First-principles data

| Compound | Case | Theory | Remark | Effective activation Gibbs energy at 25 °C (maximum rise above the lowest preceding minimum, reactants included) [kJ mol⁻¹] |
|---|---|---|---|---|
| Ge–H oxidation reaction of GeH(GeH3)(OH)-H (a model cluster for germanium) with the HO2⁻ ion in aqueous solution | 3 further explicit waters, etchant at 1 mol/L, an alternative to the lowest path found, one-step oxidation | ωB97M-V/C-PCM//B3LYP-D4 | this method missed its lab check; probably too high, as this functional overestimates saddles with a long O-O bond; ωB97M-V's barriers for Ge and SiGe are far above those from measured etch rates | 101.4 |